Simulation summary

## Ge(110), with one H on each top Ge atom, etch step (*Ge)(*GeH)2Ge(OCH3) + HCl(g) → (*Ge)(*GeH)GeCl(OCH3) + *GeH2 (HCl breaking the Ge-Ge chain bond), 1.36 nm² cell
transition-state theory on RPBE//r²SCAN+rVV10 results
remark: r2SCAN+rVV10 missed its lab check on barriers
log₁₀ of the barrier-crossing rate (s⁻¹ per free site) from the gas phase at 25 °C and 1 Torr: -28.5
log₁₀ of the barrier-crossing rate (s⁻¹ per free site) from the gas phase at 250 °C and 1 Torr: -15.0
log₁₀ of the barrier-crossing rate (s⁻¹ per free site) from the gas phase at 600 °C and 1 Torr: -7.7

## (2×1)-reconstructed Si(100) surface with each dimer atom capped by a single H, band of the Hf-N stretch of N bonded to two C and Hf (mixed with the rock of CH3 bonded to C; skeletal bend at N bonded to two C and Hf; one mode per cell) at the reacting site after the step Si-H* + Hf(NEt2)4 → Si-Hf(NEt2)3* + HNEt2, 1.2 nm² surface cell
r²SCAN+rVV10 results
remark: not checked against measurements; the product may have lower forms
IR band intensity per simulation cell (electric field along the surface normal): 2.7 km/mol

## amorphous indium gallium zinc oxide with an atomic ratio of In:Ga:Zn = 10:1:1, O atom (bonded to 4 In; 2.80 Å from the defect) at an O vacancy (charge 0; the missing O was bonded to 4 In; nearest metals In at 1.8 Å, In at 2.0 Å, In at 2.4 Å, In at 2.7 Å and In at 3.9 Å)
r²SCAN results
remark: such values missed their lab check; a learned potential made the glass
oxygen-17 quadrupolar coupling C_Q: -2.36 MHz
η_Q: 0.89

## oxygen vacancy near the interface of silicon (110) with SiO₂, 5.0 Å into the amorphous SiO2 from interface 1, total charge 0, reaction: Si-Si + a free H atom → Si• + H-Si, or a bridge of H
HISS results
remark: one path at one site in one model; not checked against measurements
E_initial (ref. neutral site + isolated H atom): 0.11 eV
transition-state energy relative to the neutral site plus a free H atom: 1.56 eV
final-state energy relative to the neutral site and a free H atom: -1.48 eV

## a single W adatom at an A step (with a square microfacet) of Pd(111)
RPBE results
remark: the same calculation in r2SCAN+rVV10 missed its lab check on metal adatoms; the adatom is metastable, as it's lower once it enters or rearranges the surface; the slab's magnetism may be an artefact
E_ad at the lower side of the step edge (isolated-atom reference, negative = stable): -6.417 eV

## the reaction CH3OH* → CH3* + OH* on Mo/Si-terminated tetragonal MoSi2(110)
harmonic transition-state theory on r²SCAN+rVV10//rev-vdW-DF2 results
remark: the same calculation in rev-vdW-DF2 missed its lab check on barriers
base-10 logarithm of the forward reaction rate constant in s⁻¹ at 200 °C: -2.6
base-10 logarithm of the forward reaction rate constant in s⁻¹ at 300 °C: 0.3
base-10 logarithm of the forward reaction rate constant in s⁻¹ at 400 °C: 2.3
log10 of the reverse rate coefficient in s⁻¹ per surface site at 300 °C, for unit coverages of the reacting species: -6.3
reactive sticking coefficient at 300 °C (log10): -8.0

## reaction of AlHF₂ with H₂ to form AlH₂F and HF in the gas phase
collision-limit rate theory on PBE0-D3(BJ)//ωB97X-D3(BJ) results
remark: the same calculation in ωB97M-V missed its lab check on rates; no saddle was found, and the real rate may be far lower
upper bound on log10(k_∞/cm³ molecule⁻¹ s⁻¹) at 100 °C: -31.5
upper bound on log10(k_∞/cm³ molecule⁻¹ s⁻¹) at 200 °C: -26.5
upper bound on log10(k_∞/cm³ molecule⁻¹ s⁻¹) at 300 °C: -23.3
upper bound on log10(k_∞/cm³ molecule⁻¹ s⁻¹) at 400 °C: -21.1

## solid-to-gas transition 2 CdBr₂ → Cd₂Br₄, layered structure, space group R-3m, 1 formula unit per primitive cell
r²SCAN+rVV10//rev-vdW-DF2 results
remark: the same calculation in rev-vdW-DF2 missed its lab check on differences between like compounds; the volume may be wrong, to judge by measurements
magnitude of the static lattice energy (vibrations neglected): 263.9 kJ mol⁻¹
ΔH_subl at T = 298 K: 259.1 kJ mol⁻¹

## monoclinic ZrO2 [P21/c], N on O's site next to N on O's site, charge +1, spin 1/2, on the O site with 3 Zr at a mean 2.09 Å and the O site with 3 Zr at a mean 2.09 Å, about C1 symmetry, nucleus: O with 4 Zr at 2.16 to 2.28 Å, 5.09 Å from the atom with the most spin
r²SCAN on HSE06 geometries results
remark: in a test radical the isotropic part was over 25% off the all-electron value
isotropic part of the ¹⁷O hyperfine tensor: -6.40 MHz
anisotropic ¹⁷O hyperfine coupling constant b (A∥ = a + 2b): -1.26 MHz

## ceria (CeO₂) [Fm3̄m, No. 225], Au interstitial (Auᵢ)
DD-RSH-CAM results
remark: a lower state may be missing; spin-orbit coupling matters here, and is left out; less sure for a partly filled d or f shell; r2SCAN misplaces the host's 4f levels; this method missed its lab check
ε(+/3+) − E_v: 2.16 eV
E_c − ε(+/3+): 2.97 eV
ε(0/+) − E_v: 3.45 eV
E_c − ε(0/+): 1.69 eV

## reaction Ti(N(CH3)2)3(Cp)* → Ti(CH3NCH2)(N(CH3)2)2(Cp)* + H* on Si-terminated C54-TiSi2(111) precovered with 13.2 H per nm², supercell area of 1.82 nm²
harmonic transition-state theory on optB88-vdW//rev-vdW-DF2 results
remark: the same calculation in rev-vdW-DF2 missed its lab check on clean surfaces' barriers; the surface itself rearranges; the layer rearranges into a lower form than its reference; the layer has a lower arrangement that the search missed; counts from the reactant's rearranged layer; the top may be too high, as its layer is in a higher form than the reactant's; the search may have missed a lower arrangement of the layer; may include a further rebuilding of the surface; no saddle, and the path may rise further; may be too fast, as any rise to the separated fragments isn't counted
base-10 logarithm of the forward reaction rate constant in s⁻¹ at 200 °C: 0.4
base-10 logarithm of the forward reaction rate constant in s⁻¹ at 300 °C: 2.3
base-10 logarithm of the forward reaction rate constant in s⁻¹ at 400 °C: 3.7

## silylated SiO₂ (α-cristobalite, (101) face) with 2.4 –OSi(CH₃)₃ and 2.4 residual OH per nm², N atom (in a molecule with no bond to the surface; bonded to C and N; accepting an H bond from O) of intact adsorbed 1,2,4-triazole, surface coverage 0.61 nm⁻²
r²SCAN on r²SCAN+rVV10 geometries results
remark: one of several forms of this termination
initial-state Bader charge of N (no core hole): -0.75 e
atoms-in-molecules (AIM) charge on N with the core vacancy present and its charge counted: -0.76 e
core-hole-induced increase in the adsorbate's Bader electron count (overestimates CT): 0.12